First-principles data

We ran GGA-PBEsol on Ta4GeP3 (space group C2) (remark: doubtful: the cell and its end members may not have kept one structure) and found that its energy of mixing from TaGe and TaP in the I41md structure is 11.80 meV/atom.